DFT results

Calculations on wurtzite Al0.67Sc0.33N doped with 16.7% La on the cation sites ((0001) film, ε_xx = ε_yy = -2%, single SQS cell (Al24Sc16La8N48)) with r2SCAN+rVV10 (remark: this method missed its lab check) yield an ion-clamped dielectric constant perpendicular to c of 5.86 and an extraordinary component of the high-frequency dielectric tensor, E ∥ c of 5.97.
With r2SCAN+rVV10, we obtain for wz-GaN with Sc on 33.3% of all cation sites, added plane by plane to adjacent (0001) layers (variable-cell relaxation to zero stress, Ga32Sc16N48 supercell) (remark: this method missed its lab check) an ion-clamped dielectric constant perpendicular to c of 5.85 and an extraordinary component of the high-frequency dielectric tensor, E ∥ c of 5.82.
Calculations on w-Zn0.67Mg0.33O with 4.17% Ce and 4.17% compensating vacancies on the cation sublattice (stress-free, Zn28Mg16Ce2O48 SQS supercell, one configuration) with r2SCAN+rVV10 (remark: this method missed its lab check) yield an ion-clamped dielectric constant perpendicular to c of 3.72 and an extraordinary component of the high-frequency dielectric tensor, E ∥ c of 3.82.
With PBEsol, we obtain for wurtzite Al0.75Sc0.25N with Zr on 6.25% of the cation sites and compensating vacancies on 2.08% of the cation sites ((0001) film at 0% biaxial strain, one quasi-random Al32Sc12Zr3N48 cell) (remark: the same calculation in r2SCAN+rVV10 missed its lab check) an ion-clamped dielectric constant perpendicular to c of 5.49 and an extraordinary component of the high-frequency dielectric tensor, E ∥ c of 5.86.
Calculations on wurtzite AlN doped with 8.33% Lu on the cation sites ((0001) film, ε_xx = ε_yy = 0%, single SQS cell (Al44Lu4N48)) with r2SCAN+rVV10 (remark: this method missed its lab check) yield an ion-clamped dielectric constant perpendicular to c of 4.42 and an extraordinary component of the high-frequency dielectric tensor, E ∥ c of 4.61.
Calculations on Li-Al co-doped wurtzite ZnO with 8.33% Li and 8.33% Al on the cation sites (stress-free, Zn40Li4Al4O48 SQS supercell, one configuration) with r2SCAN+rVV10 (remark: this method missed its lab check) yield an ion-clamped dielectric constant perpendicular to c of 4.02 and an extraordinary component of the high-frequency dielectric tensor, E ∥ c of 4.08.
With r2SCAN+rVV10, we obtain for wurtzite AlN doped with 16.7% Y on the cation sites ((0001) film, ε_xx = ε_yy = -1%, single SQS cell (Al40Y8N48)) (remark: this method missed its lab check) an ion-clamped dielectric constant perpendicular to c of 4.71 and an extraordinary component of the high-frequency dielectric tensor, E ∥ c of 4.86.
With PBEsol, we obtain for wurtzite Al0.75Sc0.25N with Be on 4.17% of the cation sites and O on 4.17% of the anion sites (stress-free, one quasi-random Al34Sc12Be2N46O2 cell) (remark: the same calculation in r2SCAN+rVV10 missed its lab check) an ion-clamped dielectric constant perpendicular to c of 5.11 and an extraordinary component of the high-frequency dielectric tensor, E ∥ c of 5.41.
Calculations on wurtzite AlN doped with 16.7% Gd on the cation sites ((0001) film, ε_xx = ε_yy = +3%, single SQS cell (Al40Gd8N48)) with r2SCAN+rVV10 (remark: this method missed its lab check) yield an ion-clamped dielectric constant perpendicular to c of 4.90 and an extraordinary component of the high-frequency dielectric tensor, E ∥ c of 5.00.
With HSE06, we obtain for Ca-Ta co-doped wurtzite GaN with 16.7% Ca and 8.33% Ta on the cation sites (stress-free, Ga36Ca8Ta4N48 SQS supercell, one configuration) (remark: the same calculation in r2SCAN+rVV10 missed its lab check) an ion-clamped dielectric constant perpendicular to c of 5.35 and an extraordinary component of the high-frequency dielectric tensor, E ∥ c of 5.44.
Calculations on wurtzite Al0.67Sc0.33N doped with 8.33% Y on the cation sites ((0001) film, ε_xx = ε_yy = -2%, single SQS cell (Al28Sc16Y4N48)) with r2SCAN+rVV10 (remark: this method missed its lab check) yield an ion-clamped dielectric constant perpendicular to c of 5.21 and an extraordinary component of the high-frequency dielectric tensor, E ∥ c of 5.35.
Calculations on wurtzite Ga0.75Sc0.25N with Gd on 16.7% of the cation sites (stress-free, one quasi-random Ga28Sc12Gd8N48 cell) with r²SCAN (remark: the same calculation in r2SCAN+rVV10 missed its lab check) yield an ion-clamped dielectric constant perpendicular to c of 6.05 and an extraordinary component of the high-frequency dielectric tensor, E ∥ c of 6.17.
Calculations on Mg-Zr co-doped wurtzite GaN with 25% Mg and 25% Zr on the cation sites (stress-free, Ga24Mg12Zr12N48 SQS supercell, one configuration) with PBEsol (remark: the same calculation in r2SCAN+rVV10 missed its lab check) yield an ion-clamped dielectric constant perpendicular to c of 6.37 and an extraordinary component of the high-frequency dielectric tensor, E ∥ c of 6.61.
With r²SCAN, we obtain for Ca-Si co-doped wurtzite AlN with 4.17% Ca and 4.17% Si on the cation sites (stress-free, Al44Ca2Si2N48 SQS supercell, one configuration) (remark: the same calculation in r2SCAN+rVV10 missed its lab check) an ion-clamped dielectric constant perpendicular to c of 4.25 and an extraordinary component of the high-frequency dielectric tensor, E ∥ c of 4.42.
With HSE06, we obtain for wurtzite GaN with Zn on 33.3% of the cation sites and Nb on 16.7% of the cation sites (stress-free, one quasi-random Ga24Zn16Nb8N48 cell) (remark: the same calculation in r2SCAN+rVV10 missed its lab check) an ion-clamped dielectric constant perpendicular to c of 5.90 and an extraordinary component of the high-frequency dielectric tensor, E ∥ c of 6.15.
Calculations on Sr-Zr co-doped wurtzite AlN with 8.33% Sr and 8.33% Zr on the cation sites (stress-free, Al40Sr4Zr4N48 SQS supercell, one configuration) with r2SCAN+rVV10 (remark: this method missed its lab check) yield an ion-clamped dielectric constant perpendicular to c of 4.78 and an extraordinary component of the high-frequency dielectric tensor, E ∥ c of 4.98.
Calculations on wurtzite Al0.67Sc0.33N with Gd on 8.33% of the cation sites (stress-free, one quasi-random Al28Sc16Gd4N48 cell) with PBEsol (remark: the same calculation in r2SCAN+rVV10 missed its lab check) yield an ion-clamped dielectric constant perpendicular to c of 5.76 and an extraordinary component of the high-frequency dielectric tensor, E ∥ c of 6.00.
Calculations on Be-Si co-doped wurtzite AlN with 16.7% Be and 16.7% Si on the cation sites (stress-free, Al32Be8Si8N48 SQS supercell, one configuration) with HSE06 (remark: the same calculation in r2SCAN+rVV10 missed its lab check) yield an ion-clamped dielectric constant perpendicular to c of 4.20 and an extraordinary component of the high-frequency dielectric tensor, E ∥ c of 4.38.
Calculations on Li-Ti co-doped wurtzite AlN with 2.08% Li and 4.17% Ti on the cation sites (stress-free, Al45Ti2LiN48 SQS supercell, one configuration) with r²SCAN (remark: the same calculation in r2SCAN+rVV10 missed its lab check) yield an ion-clamped dielectric constant perpendicular to c of 4.37 and an extraordinary component of the high-frequency dielectric tensor, E ∥ c of 4.60.
Calculations on wurtzite AlN with Mg on 25% of the cation sites and Hf on 25% of the cation sites (stress-free, one quasi-random Al24Mg12Hf12N48 cell) with PBEsol (remark: the same calculation in r2SCAN+rVV10 missed its lab check) yield an ion-clamped dielectric constant perpendicular to c of 5.46 and an extraordinary component of the high-frequency dielectric tensor, E ∥ c of 5.86.
Calculations on wurtzite AlN with 16.7% In on the cation sublattice, the In atoms occupying only every other basal plane (variable-cell relaxation to zero stress, Al40In8N48 supercell) with LDA (remark: the same calculation in r2SCAN+rVV10 missed its lab check) yield an ion-clamped dielectric constant perpendicular to c of 4.87 and an extraordinary component of the high-frequency dielectric tensor, E ∥ c of 5.11.
Calculations on wurtzite GaN with La on 8.33% of the cation sites ((0001) film at +3% biaxial strain, one quasi-random Ga44La4N48 cell) with r²SCAN (remark: the same calculation in r2SCAN+rVV10 missed its lab check) yield an ion-clamped dielectric constant perpendicular to c of 6.08 and an extraordinary component of the high-frequency dielectric tensor, E ∥ c of 5.99.
With r²SCAN, we obtain for wurtzite Al0.67Sc0.33N alloyed with Hf at 2.08% of the metal sites and C at 2.08% of the non-metal sites (stress-free, Al31Sc16HfCN47 SQS supercell, one configuration) (remark: the same calculation in r2SCAN+rVV10 missed its lab check) an ion-clamped dielectric constant perpendicular to c of 5.09 and an extraordinary component of the high-frequency dielectric tensor, E ∥ c of 5.36.
Calculations on Li-Hf co-doped wurtzite GaN with 8.33% Li and 16.7% Hf on the cation sites (stress-free, Ga36Hf8Li4N48 SQS supercell, one configuration) with r2SCAN+rVV10 (remark: this method missed its lab check) yield an ion-clamped dielectric constant perpendicular to c of 5.66 and an extraordinary component of the high-frequency dielectric tensor, E ∥ c of 5.84.
With PBEsol, we obtain for Mg-Hf co-doped wurtzite AlN with 8.33% Mg and 8.33% Hf on the cation sites ((0001) film, ε_xx = ε_yy = +2%, single SQS cell (Al40Mg4Hf4N48)) (remark: the same calculation in r2SCAN+rVV10 missed its lab check) an ion-clamped dielectric constant perpendicular to c of 4.93 and an extraordinary component of the high-frequency dielectric tensor, E ∥ c of 5.24.
With r²SCAN, we obtain for wurtzite AlN doped with 8.33% Sc on the cation sites ((0001) film, ε_xx = ε_yy = +1%, single SQS cell (Al44Sc4N48)) (remark: the same calculation in r2SCAN+rVV10 missed its lab check) an ion-clamped dielectric constant perpendicular to c of 4.40 and an extraordinary component of the high-frequency dielectric tensor, E ∥ c of 4.59.
Calculations on w-ZnO with 4.17% In and 2.08% compensating vacancies on the cation sublattice (stress-free, Zn45In2O48 SQS supercell, one configuration) with r²SCAN (remark: the same calculation in r2SCAN+rVV10 missed its lab check) yield an ion-clamped dielectric constant perpendicular to c of 4.40 and an extraordinary component of the high-frequency dielectric tensor, E ∥ c of 4.45.
Calculations on wurtzite Al0.75Sc0.25N with Mg on 12.5% of the cation sites and compensating vacancies on 4.17% of the N sites (stress-free, one quasi-random Al30Sc12Mg6N46 cell) with LDA (remark: the same calculation in r2SCAN+rVV10 missed its lab check) yield an ion-clamped dielectric constant perpendicular to c of 5.35 and an extraordinary component of the high-frequency dielectric tensor, E ∥ c of 5.72.
With r2SCAN+rVV10, we obtain for wurtzite AlN doped with 8.33% Gd on the cation sites ((0001) film, ε_xx = ε_yy = -1%, single SQS cell (Al44Gd4N48)) (remark: this method missed its lab check) an ion-clamped dielectric constant perpendicular to c of 4.51 and an extraordinary component of the high-frequency dielectric tensor, E ∥ c of 4.69.
With PBEsol, we obtain for wurtzite Al0.67Sc0.33N with B on 8.33% of the cation sites ((0001) film at -2% biaxial strain, one quasi-random Al28Sc16B4N48 cell) (remark: the same calculation in r2SCAN+rVV10 missed its lab check) an ion-clamped dielectric constant perpendicular to c of 5.57 and an extraordinary component of the high-frequency dielectric tensor, E ∥ c of 5.83.
Calculations on wurtzite GaN with Y on 8.33% of the cation sites ((0001) film at -1% biaxial strain, one quasi-random Ga44Y4N48 cell) with PBEsol (remark: the same calculation in r2SCAN+rVV10 missed its lab check) yield an ion-clamped dielectric constant perpendicular to c of 6.00 and an extraordinary component of the high-frequency dielectric tensor, E ∥ c of 6.24.
Calculations on wurtzite GaN doped with 16.7% Gd on the cation sites ((0001) film, ε_xx = ε_yy = +1%, single SQS cell (Ga40Gd8N48)) with r²SCAN (remark: the same calculation in r2SCAN+rVV10 missed its lab check) yield an ion-clamped dielectric constant perpendicular to c of 5.94 and an extraordinary component of the high-frequency dielectric tensor, E ∥ c of 5.98.